Calculated properties

Crystal	Space group	System	Method	Remark	Result
Pb₄SnSe₅	I4/mmm, no. 139	-	WC	doubtful: it includes the strain energy of another functional's geometry	formation energy -0.6 eV/atom
GeSi₂N₄	Cc, no. 9	ε = -3% along [001], all other strain components zero	GFN1-xTB (tight binding)	-	energy relative to the unstrained cell 10.88 meV/atom; uniaxial stress, positive in tension -10.91 GPa
PbZnSeTe	R3m, no. 160	-	PBE+D3(BJ)	-	density 6.326 g/cm³; mean distance to the nearest neighbour 2.700 Å; lattice constant a 4.282 Å; mean distance from the Zn site to its 4 nearest neighbours 2.640 Å
NiTi	P2₁/m, no. 11	biaxial ε∥ = -3%, (010) plane	DFT (PBE)	without LO-TO splitting	highest zone-center phonon 258 cm-1